Calculations on LaYOs4 (No. 216) with GGA-PBEsol (remark: doubtful) yield an electron-phonon coupling constant λ of 1.668 and an electrons' mean free path at 300 K of 1.146 nm.
Calculations on ScNi4Cd (F-43m) with GGA-PBEsol yield an electron-phonon coupling constant λ of 0.142 and an electrons' mean free path at 300 K of 10.04 nm.
With r²SCAN, we obtain for W2Ru5Ir (No. 38) an electron-phonon coupling constant λ of 0.477 and an electrons' mean free path at 300 K of 6.188 nm.
With GGA-PBEsol, we obtain for ScLa2 (No. 15) (remark: doubtful) an electron-phonon coupling constant λ of 1.967 and an electrons' mean free path at 300 K of 0.709 nm.
With r²SCAN, we obtain for BaSr3Pd (No. 221) an electron-phonon coupling constant λ of 0.179 and an electrons' mean free path at 300 K of 11.07 nm.
Calculations on NbTiC2 (Pmmn) (on the lattice of ZrTiC2) with r²SCAN yield an electron-phonon coupling constant λ of 0.849 and an electrons' mean free path at 300 K of 3.067 nm.
With r²SCAN, we obtain for Ru2RhNiAl4 (No. 25) (uniaxial strain ε = -2% along [100]) an electron-phonon coupling constant λ of 0.099 and an electrons' mean free path at 300 K of 37.29 nm.
With r²SCAN, we obtain for TiRu2AgAl2 (Cmmm) (on the lattice of TiRu2RhAl2) an electron-phonon coupling constant λ of 0.325 and an electrons' mean free path at 300 K of 7.292 nm.